Si (space group Fd-3m), interstitial La at the Frank partial of interstitial type, Burgers vector 1/3⟨111⟩, line along ⟨110⟩, fault plane (111), core structure: 5/7 ring, with every atom fourfold, one defect per 15.4 Å of line by r²SCAN → La nearest-neighbour distance at the dislocation core (q = +1) 2.81 Å, Löwdin charge on La at the dislocation core in charge state +1 0.43 e, distance r from the core center, most stable site, charge state +1 2.6 Å, excess Voronoi volume of its most stable site in the clean dislocation core, for charge state +1 4.2 %
low-density a-InGaZnO4 (ρ = 4.75 g/cm³), Ga atom (bonded to 4 O at 1.81 to 1.91 Å) (the higher in coupling of 2 such), defect-free quenched configuration #2 by r²SCAN (remark: such values missed their lab check; a learned potential made the glass) → ⁷¹Ga quadrupole coupling constant (C_Q) 17.8 MHz, quadrupolar asymmetry 0.72
dissociative electron capture by gaseous W(CO)5(PH3) to form the W(CO)4(PH3)⁻ anion and neutral CO by ωB97M-V//ωB97X-D3(BJ) (remark: not checked against measurements) → 0 K thermochemical threshold energy 0.22 eV
α-cristobalite SiO2(101) slab bearing 4.9 single silanols (≡Si-OH) per square nanometer of surface, band of the rock of CH3 bonded to O (4 modes per cell) at the reacting site after the step O-H* + SiPh(OMe)3 → O-SiPh(OMe)2* + MeOH, 1.6 nm² supercell by r²SCAN+rVV10 (remark: such values missed their lab check in r2SCAN+rVV10; the product may have lower forms) → intensity-weighted average harmonic wavenumber 1195 cm⁻¹, harmonic band position after H → D exchange 920 cm⁻¹
Rh (space group Fm-3m), V on Rh's site at the 1/2⟨110⟩ 60° dislocation, Burgers vector b = 1/2⟨110⟩, ξ = ⟨110⟩, glide on (111), linear defect density of 1 per 8.0 Å by GGA-PBEsol → nearest-neighbor distance of V in the bulk 2.63 Å, Löwdin atomic charge on V (bulk) 0.40 e
MgO, Mg monovacancy, charge +1, spin 3/2, about C2v symmetry, nucleus: O with 5 Mg at 2.12 to 2.23 Å, 2.97 Å from the atom with the most spin by HSE06 (remark: HSE06, which gave the structure, may spread the hole too far) → ¹⁷O principal hyperfine coupling constant (smallest in magnitude) 19.7 MHz, principal component of A(¹⁷O) with the second-largest magnitude 21.7 MHz, ¹⁷O principal hyperfine coupling constant (largest in magnitude) -86.5 MHz, core spin-polarisation contribution to A_iso(¹⁷O) 30.7 MHz
amorphous TiO2 with 4.1 OH per nm², reaction [C4H9O3P]H* + Ru(EtCp)2 → [C4H9O3P]Ru(EtCp)* + EtCpH (Ru(EtCp)2 = bis(ethylcyclopentadienyl)ruthenium) at a full inhibitor layer of butylphosphonic acid (bound by BuPO3H2 + OH* → PC4H10O3* + H2O; 3.4 per nm²), less one molecule per cell,, 1.46 nm² cell, gas at 10 Pa by transition-state theory on r²SCAN+rVV10 (remark: not checked against measurements; from a constrained structure, not a true saddle; one patch of a glass that a learned potential made; the reference layer relaxed to a lower form; with estimated vibrations) → lg(A/s⁻¹) for the forward reaction of the adsorbed reactant, T = 250 °C 12.7
beta-MgPd3 (space group Pm-3m) by PBEsol + Boltzmann transport (remark: the same calculation in r2SCAN missed its lab check) → electron mean free path at 295 K, ρλ/ρph 8.36 nm, λe (current-weighted, T = 295 K) 12.1 nm
isolated slab with 6 metal-atom layers built from bulk ferroelectric Pca21 HfO2 in the (001) orientation, polar axis c, 1×2 cell, with 2 × (OH⁻ added on the positive face and H⁺ added on the negative face), doped with 1 Y for Hf and 1 interstitial H per 52 Å² cell, dopants in the outermost cation layer at the polarization's positive face by PBEsol on r²SCAN+rVV10 geometries (remark: the same calculation in r2SCAN+rVV10 missed its lab check; includes a lasting rearrangement of the host with the dopants in the middle) → E_seg(Y) relative to the slab's central layers (negative means segregation is preferred) -1.162 eV per Y
(100) surface of Si0.5Ge0.5 whose dimers each carry OH on silicon and H on germanium, on alternate sides of the row, etch step (*Ge)(*GeH)(*Si)Si(OH) + HBr(g) → (*Ge)(*GeH)(*Si)SiBr + H2O(g) (HBr replacing OH), central Si, starting bonds to O/Si/Ge/Ge = 1.66/2.36/2.40/2.47 Å, dissociation of the 1.66 Å bond, 1.22 nm² per cell by r²SCAN+rVV10 (remark: one random arrangement of the alloy) → final-state length of the newly formed Si–Br bond 2.25 Å
4H-SiC (space group P6_3mc), complex formed by C-site F and Si-site Ga, 4H polytype, charge +2, C1 symmetry, atom: the defect's F, with 2 Si as neighbours by r²SCAN → largest eigenvalue of the on-site force-constant matrix (all other atoms held fixed) 6.13 eV/Å², self-force constant along the middle principal axis with the rest of the lattice frozen 5.07 eV/Å², self-force constant along the softest principal axis with the rest of the lattice frozen 2.72 eV/Å²
interstitial F in amorphous In-Zn oxide (In:Zn = 2:1), at a site where it rests at charge -1 as a fluoride ion, with F bonded to In at 2.08 Å, In at 2.12 Å, Fermi level at the conduction band minimum, against ½F2 by HSE06 (remark: a learned potential made the glass; not checked against measurements; one site in one model) → defect formation energy, q = -1 -3.16 eV
gas-phase reaction MoO2Et2 → MoO2Et + Et by r²SCAN-D4//PBE0-D3(BJ) → reaction enthalpy for bond cleavage at 298 K 248.6 kJ/mol
BaAuSn3 (space group I4mm), r2SCAN structure by r²SCAN with spin–orbit coupling → Fermi velocity averaged over the Fermi surface 10.4 ×10⁵ m/s
amorphous oxide with a metal composition of In:Ga:Zn = 1:2:1, 11 non-hydroxyl O atoms (those within 4 Å of the defect) at interstitial H (charge -1; as a hydroxyl; nearest metals Ga at 2.4 Å, Zn at 2.5 Å, Zn at 2.5 Å, In at 2.6 Å and Ga at 2.8 Å) by r²SCAN (remark: not checked against measurements; a learned potential made the glass; metals trap two of the electrons, and in HSE06 such forms are almost never as stable as charge +1; without the cell's charged background, about 0.2 eV higher per unit of positive charge) → mean initial-state O 1s core-level shift (CLS) in binding energy vs. the same atoms without the defect 0.00 eV
the aqueous conversion of [MoF6(H2O)] (capped trigonal prismatic, singlet) to [MoF6(H2O)2] (square antiprismatic, singlet), balanced by liquid water by ωB97M-V/SMD//B3LYP-D4 with 12 explicit outer waters and a learned potential's vibrations (remark: not checked against measurements; unsure by about 10 kJ/mol) → standard ΔG at 25 °C 3.0 kJ/mol
Pd (space group Fm-3m), interstitial N, under 1 bar each of NH3 and H2, if no compound forms by PBEsol on rescaled r²SCAN geometries (remark: the same calculation in r2SCAN missed its lab check on heats of solution; run without spin, though r2SCAN would give the crystal moments) → log₁₀ ceq (dissolved N atoms per host atom, T = 100 °C) -25.6, log₁₀ ceq (dissolved N atoms per host atom, T = 400 °C) -13.5, log₁₀ ceq (dissolved N atoms per host atom, T = 800 °C) -7.7
gas-phase reaction Al2Cl6 → 2 AlCl3 by ωB97M-V//PBE0-D3(BJ) (remark: not checked against measurements) → Δ_dissH(298 K) 129.2 kJ/mol
am-Al2O3 with 7.2 F per nm² of surface, reaction Al* + 3 F* + 3 Zn(C2H5)2(g) → Al vacancy + Al(C2H5)3(g) + 3 ZnF(C2H5)(g) at a top Al atom (originally bonded to 2 O and 2 F), surface unit cell of 1.11 nm² by HSE06-D3(BJ)//r²SCAN+rVV10 (remark: r2SCAN+rVV10 missed its lab check on which materials etch; one patch of a glass that a learned potential made; the surface is metastable, as it has a lower form) → net reaction energy per atom removed 5.43 eV
Cu2O (space group Pn-3m), interstitial H next to interstitial H, charge 0, atom: O with 1 H at 0.98 Å and 2 Cu at 1.81 to 1.90 Å, 1.0 Å from the defect by r²SCAN → ground-state Bader charge of O -1.19 e, defect-induced change in the Bader charge on oxygen -0.09 e
breakdown of Al(CH2CHCH2)(CH3) already adsorbed on Al/Co-terminated CoAl(110) into Al(CH2CHCH2)* and CH3* by rev-vdW-DF2 (remark: this method puts whole depositions too far uphill) → ΔE of reaction with adsorbates at infinite separation 0.14 eV
OH-terminated amorphous HfO2 (6.7 OH nm⁻²), reaction [CH3S]* + HfCp(NMe2)3 → NMe2* + [CH3S]Hf(C5H5)(NMe2)2 (HfCp(NMe2)3 = (cyclopentadienyl)tris(dimethylamido)hafnium) at a full inhibitor layer of methanethiol (bound by MeSH + OH* → CH3S* + H2O; 3.3 per nm²), surface cell area 1.19 nm², p = 10 Pa by transition-state theory on r²SCAN+rVV10 (remark: not checked against measurements; from a constrained structure, not a true saddle; one patch of a glass that a learned potential made; the true top may be higher; with estimated vibrations) → log10(r_net / s⁻¹) per site at 150 °C, competing reactions neglected -2.9, log10(r_net / s⁻¹) per site at 250 °C, competing reactions neglected -3.8, log10(r_net / s⁻¹) per site at 350 °C, competing reactions neglected -4.3
loss of one Cl atom from adsorbed Al(CH3)2Cl to the Al/Ni-terminated NiAl(110) surface, leaving Al(CH3)2* and Cl* by rev-vdW-DF2 (remark: this method missed its lab check; the saddle has no imaginary mode on a rigid slab) → activation energy (Ea) relative to the adsorbed reactant state 0.21 eV, Ea,app (from the gas-phase reactant) -0.95 eV
molecular H2 trapped interstitially in an amorphous In/Ga/Zn oxide, In:Ga:Zn = 10:1:1, relative to H2 in the gas phase, for EF at the conduction band minimum by r²SCAN (remark: a learned potential made the glass; not checked against measurements) → standard deviation σ of the defect formation energy over sites neighbouring voids for intact H2 in the 0 charge state 0.15 eV